* MgZn4S5 (R3m, No. 160): DFT (r2SCAN) a-axis lattice constant 3.846 Å, lattice parameter c 47.24 Å, mass density 3.673 g/cm^3, mean nearest-neighbor separation 2.342 Å, closest atom–atom distance 2.333 Å
* VNbSe4 (P-6m2, No. 187): PBE+D3(BJ) a-axis lattice constant 3.371 Å, lattice parameter c 11.98 Å
* Pd3P2S8 (P-3m1, No. 164): PBE+D3(BJ) a-axis lattice constant 6.791 Å, lattice parameter c 7.255 Å [experiment: a = 6.836, c = 7.239 Å (trigonal, single crystal)]
* Si3C (P-4m2, No. 115), antimony-for-silicon substitution (next to 4 Si), x_Sb = 16.7%: DFT (r2SCAN) a-axis lattice constant 3.513 Å, lattice parameter c 5.154 Å, average distance from the dopant site to its 4 nearest neighbors 2.500 Å, change in average atomic volume 8.272 %
* GaAl3N4 (P-43m, No. 215): DFT (PBEsol) a-axis lattice constant 4.409 Å
* rhombohedral LaOF (R-3m, No. 166): DFT (r2SCAN) a-axis lattice constant 4.049 Å, lattice parameter c 20.22 Å [experiment: a = 4.051, c = 20.21 Å (rhombohedral, hexagonal axes)]
* Al5GaN4P2 (P31m), Pb substituting for Al (3-fold site), 20% Pb: DFT (PBEsol) a-axis lattice constant 6.086 Å, lattice parameter c 5.512 Å, average distance from the dopant site to its 3 nearest neighbors 2.540 Å, change in average atomic volume 9.715 %
* PbSiC2 (P3m1, No. 156): DFT (PBE) a-axis lattice constant 3.416 Å, lattice parameter c 11.38 Å, mass density 7.486 g/cm^3, mean nearest-neighbor separation 2.016 Å, closest atom–atom distance 1.860 Å
* orthorhombic NiSi (Pnma, No. 62), aluminum-for-silicon substitution, substituted fraction x = 1/16: DFT (PBE) a-axis lattice constant 5.213 Å, b lattice parameter 3.335 Å, lattice parameter c 5.653 Å, average distance from the dopant site to its 8 nearest neighbors 2.495 Å, change in average atomic volume 0.563 %
* HfTiN (Cmmm, No. 65): DFT (PBEsol) a-axis lattice constant 6.951 Å, b lattice parameter 7.488 Å, lattice parameter c 3.121 Å, mass density 9.828 g/cm^3, mean nearest-neighbor separation 2.119 Å, closest atom–atom distance 2.085 Å
* HfWO5 (Pmc21, No. 26): DFT (PBEsol) a-axis lattice constant 3.763 Å, b lattice parameter 6.220 Å
* In4TeSe2S (P3m1), P substituting for S, 1 in 4: PBE+D3(BJ) a-axis lattice constant 4.083 Å, lattice parameter c 16.69 Å, average distance from the dopant site to its 3 nearest neighbors 2.544 Å, change in average atomic volume -0.472 %
* Ni2CuIn3 (Cmmm, No. 65): DFT (PBE) a-axis lattice constant 5.396 Å, b lattice parameter 9.065 Å, lattice parameter c 4.434 Å, mass density 8.046 g/cm^3, mean nearest-neighbor separation 2.651 Å, Cu–neighbour distance averaged over the 10 closest atoms 2.687 Å
* NiCu6 (C2/m, No. 12): DFT (PBE) a-axis lattice constant 8.470 Å, b lattice parameter 2.564 Å, lattice parameter c 7.636 Å, mass density 8.854 g/cm^3, mean nearest-neighbor separation 2.534 Å, cell angle beta (conventional cell) 95.55 deg
* PtNiAg2Al6 (Cm): DFT-LDA a-axis lattice constant 12.53 Å, b lattice parameter 4.207 Å, lattice parameter c 7.285 Å, cell angle beta (conventional cell) 125.5 deg
* MgAg6Cl8 (I4/mmm, No. 139), selenium-for-chlorine substitution (6-fold site), substituted fraction x = 1/16: DFT (PBEsol) a-axis lattice constant 7.655 Å, lattice parameter c 10.89 Å, average distance from the dopant site to its 6 nearest neighbors 2.655 Å, change in average atomic volume 0.000 %
* TiTaNb2C4 (P4mm): DFT (r2SCAN) a-axis lattice constant 3.143 Å, lattice parameter c 8.880 Å
* Y4As3F3 (P2/m, No. 10): DFT (PBE) a-axis lattice constant 5.986 Å, b lattice parameter 4.356 Å, lattice parameter c 9.099 Å, cell angle beta (conventional cell) 97.13 deg
* ScGeBiTe4 (R3m, No. 160): r²SCAN+rVV10 a-axis lattice constant 4.240 Å, lattice parameter c 41.37 Å
* Sb2Se2Te, sheet, under +1.5% of biaxial strain in its plane: DFT (PBE) a-axis lattice constant 4.209 Å, separation of the outermost nuclei along the surface normal 6.892 Å
* SrIr2 (Fd-3m, No. 227), nickel-for-iridium substitution, substituted fraction x = 1/16: DFT (PBE) a-axis lattice constant 7.736 Å, average distance from the dopant site to its 6 nearest neighbors 2.733 Å, change in average atomic volume -0.580 %
* In2YAlN4 (Pm, No. 6), zinc-for-yttrium substitution, substituted fraction x = 1/4: DFT (PBEsol) a-axis lattice constant 5.450 Å, b lattice parameter 3.414 Å, lattice parameter c 6.099 Å, average distance from the dopant site to its 4 nearest neighbors 2.087 Å, change in average atomic volume -2.307 %
* rock-salt TiN (Fm-3m, No. 225), oxygen-for-nitrogen substitution, x_O = 12.5%: DFT (PBE) a-axis lattice constant 4.257 Å, average distance from the dopant site to its 6 nearest neighbors 2.217 Å, change in average atomic volume 0.686 %
* ZrTi2Cr2N5 (R3m, No. 160), tin-for-chromium substitution (site 1 of 2), substituted fraction x = 1/8: DFT (PBEsol) a-axis lattice constant 3.038 Å, lattice parameter c 36.38 Å, average distance from the dopant site to its 6 nearest neighbors 2.158 Å, change in average atomic volume 2.363 %
* Na2CoAlO4 (C2/m, No. 12): DFT (PBEsol) a-axis lattice constant 10.62 Å, b lattice parameter 2.879 Å, lattice parameter c 4.964 Å, mass density 4.339 g/cm^3, mean nearest-neighbor separation 2.020 Å, cell angle beta (conventional cell) 98.81 deg
* NiCuAl2 (P4/mmm), Ag substituting for Cu, 12.5% Ag: DFT (PBEsol) a-axis lattice constant 2.904 Å, lattice parameter c 5.916 Å, average distance from the dopant site to its 8 nearest neighbors 2.627 Å, change in average atomic volume 1.641 %
* Ag2S (Cmcm, No. 63), gold-for-silver substitution (3-fold site), substituted fraction x = 1/16: DFT (PBEsol) a-axis lattice constant 4.506 Å, b lattice parameter 7.275 Å, lattice parameter c 7.369 Å, average distance from the dopant site to its 3 nearest neighbors 2.578 Å, change in average atomic volume 3.853 %
* HfZrCl8 (P2): PBE+D3(BJ) a-axis lattice constant 6.193 Å, b lattice parameter 7.395 Å, lattice parameter c 6.318 Å, mass density 3.351 g/cm^3, mean nearest-neighbor separation 2.386 Å, cell angle beta (conventional cell) 108.6 deg
* TaWN2 (Pmm2, No. 25), fluorine-for-nitrogen substitution (next to 4 Ta and 2 W), x_F = 25%: DFT (PBEsol) a-axis lattice constant 2.937 Å, b lattice parameter 2.848 Å, lattice parameter c 5.240 Å, average distance from the dopant site to its 6 nearest neighbors 2.362 Å, change in average atomic volume 6.066 %
* rock-salt CaSe (Fm-3m, No. 225): DFT (PBEsol) a-axis lattice constant 5.876 Å [experiment: a = 5.916 Å (NaCl type, 298 K)]
* InGaSe2 (P-6m2, No. 187), zinc-for-indium substitution, substituted fraction x = 1/8: PBE+D3(BJ) a-axis lattice constant 3.896 Å, lattice parameter c 16.08 Å, average distance from the dopant site to its 4 nearest neighbors 2.497 Å, change in average atomic volume -2.260 %
* LaYAl2O6 (R32), Bi substituting for Y, 1 in 4: DFT (PBE) a-axis lattice constant 5.376 Å, lattice parameter c 13.04 Å, average distance from the dopant site to its 3 nearest neighbors 2.380 Å, change in average atomic volume 0.764 %